Calculated properties

When the reaction SiF3N(CH3)2* → SiF2N(CH3)2* + F* on Si-terminated tetragonal WSi2(112) is calculated with harmonic transition-state theory on rev-vdW-DF2 (remark: this method missed its lab check on barriers; the saddle has no imaginary mode on a rigid slab), the lg(k_fwd/s⁻¹) at 200 °C is 6.8, the lg(k_fwd/s⁻¹) at 300 °C is 7.6, the lg(k_fwd/s⁻¹) at 400 °C is 8.3, the base-10 logarithm of the per-site reverse rate constant in s⁻¹ at 300 °C and unit coverages is -2.2 and the log10 of the reaction probability per incident gas molecule at 300 °C is -3.6.
When Ru(cyclo-CH2CHCHCHCHCH)* → Ru* + cyclo-CH2CHCHCHCHCH* on Ru(10-15) is calculated with harmonic transition-state theory on rev-vdW-DF2 (remark: this method missed its lab check on barriers; DFT didn't follow the whole path), the lg(k_fwd/s⁻¹) at 200 °C is 1.4, the lg(k_fwd/s⁻¹) at 300 °C is 3.4, the lg(k_fwd/s⁻¹) at 400 °C is 4.7 and the base-10 logarithm of the per-site reverse rate constant in s⁻¹ at 300 °C and unit coverages is 3.3.
When the reaction CHCHCCHCH* → CHCHCCHC* + H* on Si-terminated C49-TiSi2(021) (axes a < c < b) is calculated with harmonic transition-state theory on r2SCAN+rVV10//rev-vdW-DF2 (remark: the same calculation in rev-vdW-DF2 missed its lab check on barriers), the lg(k_fwd/s⁻¹) at 200 °C is 6.5, the lg(k_fwd/s⁻¹) at 300 °C is 7.7, the lg(k_fwd/s⁻¹) at 400 °C is 8.5 and the base-10 logarithm of the per-site reverse rate constant in s⁻¹ at 300 °C and unit coverages is 9.0.
When the reaction NH3* + Cl* → NH2* + HCl* on Al-terminated Al3Ti(110) is calculated with harmonic transition-state theory on r2SCAN+rVV10//rev-vdW-DF2 (remark: the same calculation in rev-vdW-DF2 missed its lab check on barriers; a lower minimum lies just before the saddle), the log₁₀(k1/s⁻¹), forward step, per site with θ = 1 for each adsorbed reactant, T = 200 °C is -2.6, the log₁₀(k1/s⁻¹), forward step, per site with θ = 1 for each adsorbed reactant, T = 300 °C is -0.1 and the log₁₀(k1/s⁻¹), forward step, per site with θ = 1 for each adsorbed reactant, T = 400 °C is 1.7.
We ran harmonic transition-state theory on r2SCAN+rVV10//rev-vdW-DF2 on the elementary step CHCHCCHCHC* + * → CCHCHCCHC* + H* on Ni(111) (remark: the same calculation in rev-vdW-DF2 missed its lab check on barriers) and found that its lg(k_fwd/s⁻¹) at 200 °C is 7.2, its lg(k_fwd/s⁻¹) at 300 °C is 8.4, its lg(k_fwd/s⁻¹) at 400 °C is 9.2 and its base-10 logarithm of the per-site reverse rate constant in s⁻¹ at 300 °C and unit coverages is 8.4.
When the reaction Al(acac)* → Al* + acac* on Rh(111) (acac: acetylacetonate) is calculated with harmonic transition-state theory on r2SCAN+rVV10//rev-vdW-DF2 (remark: the same calculation in rev-vdW-DF2 missed its lab check on barriers; the slab's lower magnetic state isn't used), the lg(k_fwd/s⁻¹) at 200 °C is -5.3, the lg(k_fwd/s⁻¹) at 300 °C is -2.5, the lg(k_fwd/s⁻¹) at 400 °C is -0.4 and the base-10 logarithm of the per-site reverse rate constant in s⁻¹ at 300 °C and unit coverages is 8.7.
We ran harmonic transition-state theory on r2SCAN+rVV10//rev-vdW-DF2 on the Langmuir–Hinshelwood step cyclo[CCHCHCHCHCH](a) + O(a) → cyclo[CCCHCHCHCH](a) + OH(a) over Mo(321) (remark: the same calculation in rev-vdW-DF2 missed its lab check on barriers) and found that its log₁₀(k1/s⁻¹), forward step, per site with θ = 1 for each adsorbed reactant, T = 200 °C is 1.2, its log₁₀(k1/s⁻¹), forward step, per site with θ = 1 for each adsorbed reactant, T = 300 °C is 3.3, its log₁₀(k1/s⁻¹), forward step, per site with θ = 1 for each adsorbed reactant, T = 400 °C is 4.8 and its base-10 logarithm of the per-site reverse rate constant in s⁻¹ at 300 °C and unit coverages is 4.3.
We ran harmonic transition-state theory on RPBE//rev-vdW-DF2 on the reaction W(N(CH3)2)* + O* → W(CH3NCH2)* + OH* on W(110) and found that its log₁₀(k1/s⁻¹), forward step, per site with θ = 1 for each adsorbed reactant, T = 200 °C is -6.3, its log₁₀(k1/s⁻¹), forward step, per site with θ = 1 for each adsorbed reactant, T = 300 °C is -3.0, its log₁₀(k1/s⁻¹), forward step, per site with θ = 1 for each adsorbed reactant, T = 400 °C is -0.7 and its base-10 logarithm of the per-site reverse rate constant in s⁻¹ at 300 °C and unit coverages is 3.3.